- Fe3Pd5 in P4/mmm, copper replacing iron (site 1 of 2), 8.33% Cu: DFT-r2SCAN density of states within about 0.4 eV of the Fermi level 0.641 states/eV per atom, spin polarisation near the Fermi level -55.85 %, net spin moment of the cell 41.41 μB, largest spin moment on one atom 3.362 μB
- Al4HfZr2C6 in R3m, neutral carbon-site vacancy (site 4 of 6), 52-atom cell: DFT-r2SCAN density of states within about 0.4 eV of the Fermi level 0.166 states/eV per atom
- K2MgC2O6 in R-3m, Ga substituting for Mg, 1 in 4: SOGGA net spin moment of the cell 0.999 μB, largest spin moment on one atom 0.432 μB
- V7Pt in I4/mmm: DFT-PBEsol volume 13 Å³/atom
- InAu2Sb in P-6m2, (11-20) surface, 6.5 Å film: DFT-PBEsol surface energy 0.8 J/m2
- Hf3Zr2C4N in R-3m, phosphorus replacing nitrogen, 1 in 4: DFT-r2SCAN lattice constant a 3.314 Å, lattice constant c 40.55 Å, mean distance from the doped site to its 6 nearest neighbours 2.480 Å, change in volume per atom 2.488 %
- B2 VRu, (1 1 0) face, 12.6 Å film: HSE12s work function 4.6 eV
- Ti5CrRh4 in P4/mmm: DFT-HSE06 density of states within about 0.2 eV of the Fermi level 0.359 states/eV per atom
- ZrIr2In in P4/mmm: HISS density of states within about 0.4 eV of the Fermi level 0.247 states/eV per atom
- Mg2CdZn2Se5 in Imm2, (100) surface, 6.2 Å film: DFT (LDA) electron affinity 4.0 eV
- HfTi2Al4 in I4/mmm, (1 0 1) face, 12.4 Å film: r2SCAN+SOC density of states within about 0.2 eV of the Fermi level 0.820 states/eV per atom
- WMoGeSi3 in Cmcm, (0 1 0) face, 7.9 Å film: DFT-HSE06 work function 4.5 eV
- MgNb2S4 in Pnnm, (001) surface, 5.0 Å film: HISS calculated band gap 0.8 eV
- dimolybdenum nitride in Pmmn, (1 0 0) face, 5.7 Å film: DFT-PBEsol work function 4.1 eV [observed: Mo2N (phase not stated): work function = 5.33 eV]
- W2RuNi2Si4 in P3m1: DFT-r2SCAN density of states within about 0.2 eV of the Fermi level 0.403 states/eV per atom
- Zr4S7Se in Cm, sheet, 1 layer: DFT (LDA) hole mass (harmonic mean over directions) 0.217 m_e
- Dy2CuGa in P4/mmm: DFT (LDA) (remark: not the ground state) calculated band gap 0.0 eV
- Cu2CdSnBi2 in P-4m2: DFT (LDA) (remark: doubtful: it includes the strain energy of another functional's geometry) energy of mixing from CuSnBi and CuCdBi in the F-43m structure 12.37 meV/atom
- Li2BaAs2 in I4/mmm, (1 0 0) face, 13.5 Å film: DFT-HSE06 electron affinity 2.2 eV
- Ba2MgBi2 in Cmc21, (1 0 0) face, 7.5 Å film: DFT-HSE06 surface energy 0.7 J/m2
- Mg2ZnO3 in Cmc21, (1 0 0) face, 14.7 Å film: DFT-HSE06 calculated smallest direct gap 4.136 eV
- YScN2 in R3m, arsenic replacing nitrogen (site 8 of 8), 1 in 24: MACE-MPA-0+D3(BJ) (machine-learned potential) substitution energy 3.3 eV
- MgAgBi in F-43m, (1 1 0) face, 16.4 Å film: MVS work function 4.1 eV
- Y2Sc5N7 in C2/m: PET-MAD-S 1.6 (machine-learned potential) volume 12 Å³/atom
- titanite-type CaGe2O5 in C2/c, Nb substituting for Ge (6-fold site), 1 in 8: DFT-PBEsol (remark: doubtful: the moment doesn't fit the electron count, so bands are partly filled on this k-mesh) net spin moment of the cell 0.833 μB, largest spin moment on one atom 0.364 μB
- Sc4AuZn3 in P4/mmm, magnesium replacing zinc (site 3 of 3), 1 in 12: DFT-HSE06 substitution energy 0.8 eV
- VSn2Se6 in R-3, freestanding sheet, 2 layers: HSE06+D3(BJ) (remark: not the ground state; doubtful) work function 5.8 eV
- Ca5As3 in P63/mcm, tantalum replacing calcium (14-fold site), 1 in 20: DFT-PBEsol density of states within about 0.4 eV of the Fermi level 0.431 states/eV per atom
- Cu2HgSnSe2S2 in Fmm2: DFT-r2SCAN volume 23 Å³/atom
- LaMn2GeSi in I4mm, (100) surface, 6.0 Å film: DFT-PBEsol calculated band gap 0.0 eV
- Si2GeSn in Pmm2, under +1.5% of biaxial strain in the (001) plane ({001} on the underlying tetragonal axes): SCAN calculated widest gap near the Fermi level 0.225 eV, calculated gap between filled and empty levels 0.225 eV
- SrCuBiSe3 in P21/m: DFT-HSE06 calculated smallest direct gap 1.524 eV